Calculated properties

compound	space group	system	theory	remark	highest zone-center phonon frequency [cm-1]
trigonal ordered Ga0.5Al0.5P	P3m1	uniaxial strain ε = -1% along [11-20]	PBEsol	without LO-TO splitting	439